Computed values

Task: estimate the transition-state theory on rev-vdW-DF2//r2SCAN+rVV10 result for methoxo(methyl)bis(methylcyclopentadienyl)hafnium adsorbed on a full inhibitor layer of pyridine (bound by pyridine → C5H4N* + ½ H2; 4.7 per nm²) on bare Cu(111) (1.48 nm² cell) (remark: not checked against measurements; with estimated vibrations).
Answer: log10 of the rate constant of molecular desorption in s⁻¹ (150 °C) 12.9

Task: estimate the DD-PBE0 result for Cl_i defect in amorphous In-Ga oxide, cation ratio In:Ga = 3:1 (mean over sites, Fermi level at the conduction band minimum, against ½Cl2) (remark: a learned potential made the glass; not checked against measurements).
Answer: formation energy (charge -1) -0.25 eV

Task: estimate the PBEsol + Boltzmann transport with a constant relaxation time result for L10 GaTi (r2SCAN structure) (remark: the same calculation in r2SCAN missed its lab check on Hall coefficients for a constant mean free path).
Answer: ordinary weak-field Hall coefficient at 295 K (negative if electron-like) (field along a) -0.829 ×10⁻¹⁰ m³/C, ordinary weak-field Hall coefficient at 295 K (negative if electron-like) (field along c) -1.23 ×10⁻¹⁰ m³/C and ordinary weak-field Hall coefficient at 295 K (negative if electron-like) (averaged over directions) -0.963 ×10⁻¹⁰ m³/C

Task: estimate the a collision-limit estimate on ωB97M-V//PBE0-D3(BJ) result for the gas-phase reaction Mg(NH2)2 → Mg(NH2) + NH2 (remark: not checked against measurements).
Answer: log10 of an upper bound on the high-pressure rate constant in s⁻¹ (200 °C) -21.9, log10 of an upper bound on the high-pressure rate constant in s⁻¹ (300 °C) -15.1 and log10 of an upper bound on the high-pressure rate constant in s⁻¹ (400 °C) -10.3

Task: estimate the ωB97M-V/SMD//B3LYP-D4 result for ethylenediamine-mediated hydrolysis of the Si–O linkage in the SiO2 model compound Si(OH)3-OSiH3 under aqueous conditions (3 further explicit waters, etchant at 1 mol/L, associative path) (remark: this method missed its lab check).
Answer: Gibbs energy of the reactant complex relative to the separated reactants (25 °C) 0.1 kJ/mol, Gibbs energy of the first transition state relative to the separated reactants (Si-O forms and 2 H transfers, 25 °C) 46.6 kJ/mol, Gibbs energy of the intermediate relative to the separated reactants (adduct, 25 °C) 27.4 kJ/mol, Gibbs energy of the second transition state relative to the separated reactants (Si-O breaks, 25 °C) 48.8 kJ/mol and Gibbs energy of the product complex relative to the separated reactants (25 °C) 11.6 kJ/mol

Q: What does HSE06-D3(BJ)//r2SCAN+rVV10 give for the reaction O-H* + HfCp(OMe)3 → O-Hf(OMe)3* + CpH (HfCp(OMe)3 = (cyclopentadienyl)trimethoxohafnium) at a full inhibitor layer of bis(dimethylamino)dimethylsilane (bound by SiMe2(NMe2)2 + H* → SiC4H12N* + C2H7N; 1.7 per nm²) on a-HfO2 with an OH site density of 6.7 sites/nm² (1.19 nm² cell) (remark: not checked against measurements; one patch of a glass that a learned potential made)?
A: The transition-state energy (relative to the separated reactants) is 0.23 eV, the activation barrier (from the adsorbed state) is 1.18 eV, the shift of the transition-state energy by the inhibitor (inhibited less uninhibited surface, each at its best site) is 1.83 eV, the reaction energy (from the separated reactants to the adsorbed products) is -1.90 eV and the reaction energy (from the separated reactants to the separated products) is -1.44 eV.

Q: What does r2SCAN+rVV10 give for the reaction Si-Si + HCl → Si-Cl + H-Si of one molecule with one Si-Si bond in hydrogenated amorphous silicon carbide (SiC:H) with 42% H (modelled as Si40C44H60) (at one 2.39 Å bond picked as typical, with the attacked Si bonded to 2 C and 2 Si, and the leaving Si to 1 H, 2 C and 1 Si at angles of 98°, 116° and 116° to the bond, with the molecule beside it, before it reacts) (remark: the glass is a bond-switching model)?
A: The distance from the attacked Si to the leaving Si is 2.38 Å, the distance from the attacked Si to the molecule's Cl is 4.92 Å, the distance from the molecule's Cl to the transferred H is 1.31 Å and the distance from the leaving Si to the transferred H is 5.34 Å.

Task: estimate the r2SCAN on HSE06 geometries result for the point defect Au_i in beta-trisilicon tetranitride [No. 176] (charge 0, spin 1/2, about C3h symmetry, nucleus: Si with 4 N at 1.72 to 1.75 Å, 3.09 Å from the atom with the most spin, mean of 6 alike).
Answer: net spin on the atom (in its Voronoi cell) 0.001 electrons

Q: What does rev-vdW-DF2 give for the SiH3/NiSi(010) adlayer (Ni/Si-terminated substrate, axes b < a < c) (1.16 nm² cell) (remark: at best metastable in rev-vdW-DF2)?
A: The work function (7.8 per nm²) is 4.76 eV and the mean Bader charge per adsorbate (7.8 per nm²) is -0.03 e.

Q: What does scalar-relativistic MP2 give for an isolated pair of neutral Ga and Nb atoms (lowest electronic state found, head-on collision, by centre-of-mass energy) (remark: not checked against measurements; less sure, as one determinant describes the pair poorly)?
A: The distance of closest approach (at 1 eV) is 1.925 Å, the distance of closest approach (at 3 eV) is 1.800 Å and the distance of closest approach (at 10 eV) is 1.597 Å.

Task: estimate the RPBE//rev-vdW-DF2 result for the reaction Ti(N(CH3)2)4* + H* → Ti(N(CH3)2)3* + HN(CH3)2* on Si-terminated C54-TiSi2(111) (remark: this method puts whole depositions too far uphill).
Answer: reaction energy (each species adsorbed separately) -0.46 eV

Q: What does scalar-relativistic PBE0 give for a pair of neutral Ba and Lu atoms in vacuum (lowest electronic state found, relative to the separate atoms) (remark: not checked against measurements)?
A: The interaction energy (2.6 Å apart) is 0.167 eV and the interaction energy (2.8 Å apart) is -0.314 eV.

Task: estimate the DD-RSH-CAM result for interstitial C in ZnTe [F-43m] (remark: a lower state may be missing; spin-orbit coupling matters here, and is left out; this method missed its lab check).
Answer: transition level above valence band (+1/0) 0.95 eV, transition level below conduction band (+1/0) 1.85 eV, transition level above valence band (0/-1) 1.51 eV, transition level below conduction band (0/-1) 1.30 eV, transition level above valence band (-1/-2) 2.19 eV and transition level below conduction band (-1/-2) 0.61 eV

Task: estimate the DFT (PBEsol) result for Ca-doped BaZrO3 perovskite (6 Ca replacing Ba per 8 f.u.) (one quasi-random cell, stress-free, space group P42mc) (remark: not checked against measurements).
Answer: lowest zone-center optical phonon (40-atom cell, no LO-TO splitting) 44 cm-1 and highest zone-center optical phonon (40-atom cell, no LO-TO splitting) 770 cm-1

Task: estimate the r2SCAN-D4//PBE0-D3(BJ) result for the gas-phase reaction WF5 + SiH4 → WHF4 + SiH3F (remark: not checked against measurements).
Answer: reaction enthalpy at 298 K -17.3 kJ/mol

Task: estimate the rev-vdW-DF2 result for the loss of one H atom from adsorbed CH3CH to the Al/Ir-terminated IrAl(110) surface, leaving CH3C* and H*.
Answer: C-H distance in the transition state (breaking bond) 1.40 Å, magnitude of the transition state's imaginary frequency (rigid slab) 200 cm-1, net Bader charge on the adsorbate in the transition state -0.77 e and zero-point correction to the forward barrier -0.12 eV